Computed values

Within r²SCAN, Na3In2GaO6 (P-31m) (+2% uniaxial strain along [0001]) is found to have a volume of 12.1 Å³ per atom.
Within PET-MAD-S 1.6 (machine-learned potential), CdZn3SeTeS2 (Amm2) is found to have a transverse speed of sound in a polycrystal of 2.241 km/s and an elastic Debye temperature of 259.1 K.
Within MACE-MPA-0+D3(BJ) (machine-learned potential), AgHg2I5 (P1) is found to have an energy of formation of -0.52 eV per atom.
AgHg2InTe4 (I-42m) was studied in revM11, where its calculated band gap equals 4.05 eV.